Within DFT-PBEsol, Mo₂PtNi in No. 47 (in the unit cell of Fe₂PtNi) is found to have a density of electronic states g(E) within roughly 0.2 eV on either side of the Fermi level of 0.813 states/eV per atom and an average Fermi velocity of 3.576 10⁵ m/s.